Computed values

Q: What does rVV10 give for HfTi2S6 (space group P-31m) (-1.5% biaxial strain in the (0001) plane, other dimensions held)?
A: The energy relative to the unstrained cell is 5.139 meV/atom and the mean in-plane stress, positive in tension is -2.741 GPa.

Task: estimate the GGA-PBEsol result for Ga₃AlNAs₃ (space group Pm) (+1% biaxial strain in the (001) plane).
Answer: energy relative to the unstrained cell 2.061 meV/atom and mean in-plane stress, positive in tension 1.709 GPa